DFT results

- W4S5Se3 [Pm], Pm order with 18% unlike pairs: PBE+D3(BJ) volume 18.3 Å³/atom
- ordered GaP0.5Sb0.5 [P3m1], +1% (0001) biaxial strain: BLYP volume 27.8 Å³/atom
- ordered Hf0.6Zr0.4N [Immm], -1% (100) biaxial strain: r2SCAN volume 11.6 Å³/atom
- SrCaZr2O6 [Imm2], at 10 GPa: rigid-ion Morse (force field) volume 13.0 Å³/atom